Simulation summary

- bare (0001) face of beta-Si3N4, surface Si atom (bonded to 3 N, and to C of the adsorbate; 0.3 Å below the adsorbate-free surface's top heavy atom) beside the adsorbed product of the step SiMe3(NMe2) → SiMe3* + NMe2*, θ = 0.67 nm⁻²: r²SCAN+rVV10 (remark: the surface is metastable, as it has a lower form; the product may have lower forms) minimum Si–N bond length 1.61 Å, maximum bond distance r_max(Si–N) 1.78 Å, Si(surface)-C(adsorbate) bond distance 2.18 Å